Calculated properties

gaseous Ru(chd)(CO) (name: carbonyl(1,3-cyclohexadiene)ruthenium) was studied in PBE0-D3(BJ)//ωB97X-D3(BJ) (remark: not checked against measurements), where its vertical ionization energy equals 7.32 eV, its adiabatic ionisation energy equals 6.67 eV, its E(neutral) − E(anion) with both at the neutral equilibrium geometry equals 0.55 eV, its adiabatic electron affinity Eea equals 0.80 eV and its vertical detachment energy of the anion equals 0.92 eV.
Within ωB97M-V//ωB97X-D3(BJ), gaseous NFCl (name: chlorofluoronitrogen) (remark: not checked against measurements) is found to have a vertical ionization energy of 10.96 eV, an adiabatic ionisation energy of 10.65 eV and an E(neutral) − E(anion) with both at the neutral equilibrium geometry of 1.15 eV.
Within PBE0-D3(BJ)//ωB97X-D3(BJ), gaseous Si(NCO)4 (name: tetrakis(isocyanato)silane) (remark: not checked against measurements) is found to have a vertical ionization energy of 10.76 eV, an adiabatic ionisation energy of 10.65 eV, an adiabatic electron affinity Eea of 0.54 eV and a vertical detachment energy of the anion of 2.60 eV.
Within ωB97M-V//ωB97X-D3(BJ), gaseous Nb(vinyl)Cl4 (name: tetrachloro(vinyl)niobium) (remark: not checked against measurements) is found to have a vertical ionization energy of 10.18 eV, a first adiabatic ionization energy (cation relaxes to a rearranged structure) of 8.37 eV, an E(neutral) − E(anion) with both at the neutral equilibrium geometry of 2.58 eV, an adiabatic electron affinity Eea of 3.01 eV and a vertical detachment energy of the anion of 3.25 eV.
gaseous Ta(SH)3 (name: tris(sulfanyl)tantalum) was studied in r2SCAN-D4//ωB97X-D3(BJ) (remark: not checked against measurements; a ground state's spin is unsure; the neutral has a lower form), where its vertical ionization energy equals 7.67 eV, its adiabatic ionisation energy equals 6.88 eV, its E(neutral) − E(anion) with both at the neutral equilibrium geometry equals 1.15 eV and its AEA with rearrangement upon electron attachment equals 3.39 eV.
gaseous SiMe(NH2)2 (name: diamido(methyl)silicon) was studied in ωB97M-V//ωB97X-D3(BJ) (remark: not checked against measurements), where its vertical ionization energy equals 6.68 eV, its adiabatic ionisation energy equals 5.28 eV, its E(neutral) − E(anion) with both at the neutral equilibrium geometry equals 0.15 eV, its adiabatic electron affinity Eea equals 0.83 eV and its vertical detachment energy of the anion equals 1.68 eV.
gaseous GaMe2(acac) (name: (acetylacetonato)dimethylgallium) was studied in ωB97M-V//ωB97X-D3(BJ) (remark: not checked against measurements), where its vertical ionization energy equals 8.57 eV, its adiabatic ionisation energy equals 8.19 eV, its adiabatic electron affinity Eea equals 0.34 eV and its vertical detachment energy of the anion equals 0.70 eV.
gaseous Ga(CF3)2 (name: bis(trifluoromethyl)gallium) was studied in B2GP-PLYP-D3(BJ)//ωB97X-D3(BJ) (remark: not checked against measurements), where its vertical ionization energy equals 9.15 eV, its adiabatic ionisation energy equals 7.96 eV, its E(neutral) − E(anion) with both at the neutral equilibrium geometry equals 2.15 eV, its adiabatic electron affinity Eea equals 2.79 eV and its vertical detachment energy of the anion equals 3.37 eV.
gaseous HOF (name: hypofluorous acid) was studied in ωB97M-V//ωB97X-D3(BJ) (remark: not checked against measurements), where its vertical ionization energy equals 12.87 eV, its adiabatic ionisation energy equals 12.52 eV, its AEA to a weakly bound anionic complex of fragments equals 2.76 eV and its VDE (anion optimizes to a loose complex of fragments) equals 4.85 eV.
gaseous CuCl(OH2) (name: aquachlorocopper) was studied in CCSD(T)//ωB97X-D3(BJ) (remark: not checked against measurements; an electronic state is unsure), where its vertical ionization energy equals 9.55 eV.
gaseous PMe2(OtBu) (name: (tert-butoxy)dimethylphosphine) was studied in PBE0-D3(BJ)//ωB97X-D3(BJ) (remark: not checked against measurements), where its vertical ionization energy equals 8.08 eV and its adiabatic ionisation energy equals 7.30 eV.
gaseous GaMe(O2CH) (name: (formato)(methyl)gallium) was studied in B2GP-PLYP-D3(BJ)//ωB97X-D3(BJ) (remark: not checked against measurements), where its vertical ionization energy equals 7.85 eV, its adiabatic ionisation energy equals 6.65 eV, its E(neutral) − E(anion) with both at the neutral equilibrium geometry equals 0.96 eV, its adiabatic electron affinity Eea equals 1.60 eV and its vertical detachment energy of the anion equals 2.17 eV.
Within r2SCAN-D4//ωB97X-D3(BJ), gaseous HfCp2F (name: bis(cyclopentadienyl)fluorohafnium) (remark: not checked against measurements) is found to have a vertical ionization energy of 5.97 eV, an adiabatic ionisation energy of 5.92 eV, an adiabatic electron affinity Eea of 0.17 eV and a vertical detachment energy of the anion of 0.25 eV.
Within PBE0-D3(BJ)//ωB97X-D3(BJ), gaseous ReO(NH2) (name: amidooxorhenium) (remark: not checked against measurements) is found to have a vertical ionization energy of 7.88 eV, an adiabatic ionisation energy of 7.85 eV and an E(neutral) − E(anion) with both at the neutral equilibrium geometry of 1.13 eV.
Within PBE0-D3(BJ)//ωB97X-D3(BJ), gaseous MoCp2H2 (name: bis(cyclopentadienyl)dihydridomolybdenum) (remark: not checked against measurements) is found to have a vertical ionization energy of 6.27 eV and an adiabatic ionisation energy of 6.10 eV.
gaseous IF7 (name: iodine heptafluoride) was studied in B2GP-PLYP-D3(BJ)//ωB97X-D3(BJ) (remark: not checked against measurements), where its vertical ionization energy equals 13.90 eV, its adiabatic ionization potential (cation consists of loosely bound fragments) equals 11.78 eV, its E(neutral) − E(anion) with both at the neutral equilibrium geometry equals 3.55 eV, its adiabatic electron affinity Eea equals 4.83 eV and its vertical detachment energy of the anion equals 5.56 eV.